Calculated properties

Q: What does r²SCAN+rVV10 give for a cluster of 6 W atoms on the bare GaN(10$\bar{1}$0) surface (lowest-energy 2D structure, lying flat) (remark: the flat form isn't level)?
A: The shortest W-W bond length in the cluster is 2.31 Å, the nearest-neighbour distance to surface N is 1.88 Å, the overall charge state of the cluster from Bader charge analysis is 2.00 e, the Σm_Hirshfeld over the cluster atoms (spin only) is 2.2 Bohr magnetons and the E$_{adh}$, frozen free-cluster reference (positive = bound) is 14.34 eV.

Task: estimate the r²SCAN on HSE06 geometries result for a $\mathrm{Cu_{Zr}}$ center in monoclinic ZrO$_{2}$ in P2$_{1}$/c (charge -2, spin 1/2, about C1 symmetry, nucleus: Zr with 7 O at 2.01 to 2.31 Å, 3.6 Å from the atom with the most spin) (remark: hardly checked against measurements for such a metal; the isotropic part is numerically unsure by about 3 MHz; the isotropic part lacks core polarization; in a test radical the isotropic part was over 25% off the all-electron value).
Answer: isotropic hyperfine parameter a for zirconium-91 -6.84 MHz

Task: estimate the transition-state theory with Eckart tunneling on PBE0-D3(BJ)//ωB97X-D3(BJ) result for the gas-phase protolysis Ir(EtCp)(chd) + N2H4 → Ir(NH2NH)(chd) + EtCpH (EtCpH: 1-ethylcyclopentadiene, chd: 1,3-cyclohexadiene) (remark: the same calculation in ωB97M-V missed its lab check on rates).
Answer: log10 of the high-pressure-limit rate constant (cm³ molecule⁻¹ s⁻¹) at 100 °C -33.9, log10 of the high-pressure-limit rate constant (cm³ molecule⁻¹ s⁻¹) at 200 °C -29.8, log10 of the high-pressure-limit rate constant (cm³ molecule⁻¹ s⁻¹) at 300 °C -27.1 and log10 of the high-pressure-limit rate constant (cm³ molecule⁻¹ s⁻¹) at 400 °C -25.1

Q: What does r²SCAN+rVV10 give for bis(cyclopentadienyl)dihydridomolybdenum adsorbed on Cu$_{2}$O(100) slab with 5.6 bridge-bonded OH per nm² (native Cu oxide model) (1.43 nm² surface unit cell)?
A: The shift in the slab cell's dipole moment caused by adsorption (positive end towards vacuum counted as positive) is 0.45 e Å, the shift in the adsorption energy due to zero-point vibrations is 0.02 eV and the entropy of adsorption in the harmonic approximation at 250 °C and 1 bar is -176 J/(mol K).

Q: What does r²SCAN+rVV10 with PBEsol's Born charges and ε∞ give for perovskite NaTaO3 ((001) film at -1% biaxial strain, space group Pnma, pseudocubic axes a ≤ b, single domain at 0 K and fixed strain) (remark: this method missed its lab check; the soft mode is very sensitive to the pseudopotentials)?
A: The ⟨ε$_{s}$⟩ is 119, the out-of-plane static dielectric constant is 185, the static dielectric constant ε$_{0}$ in the a direction is 86.7, the b-axis static dielectric constant is 86.7 and the c-axis static dielectric constant is 185.

Task: estimate the ωB97M-V without VV10//ωB97X-D3(BJ) result for gaseous Ga(OAc) (name: (acetato)gallium) (remark: not checked against measurements).
Answer: mean electronic polarisability at zero frequency 9.36 Å3

Q: What does DD-PBE0 on r²SCAN+rVV10 geometries give for rutile TiO$_{2}$ with 1 Ti replaced by Ge in a supercell of 8 formula units ((110) film coherently strained to MoO$_{2}$, space group Cm) (remark: not checked against measurements; for one orientation of the dopants)?
A: The calculated energy band gap is 3.51 eV.

Q: What does r²SCAN on HSE06 geometries give for a $\mathrm{F_{O}}$ center in HfSiO$_{4}$ in I4$_{1}$/amd (charge 0, spin 1/2, about Cs symmetry, nucleus: F with 2 Hf at 2.09 to 2.24 Å and 1 O at 2.39 Å, part of the defect, 2.56 Å from the atom with the most spin) (remark: this charge is never the stable one)?
A: The atomic spin population (Voronoi partitioning) is 0.000 electrons.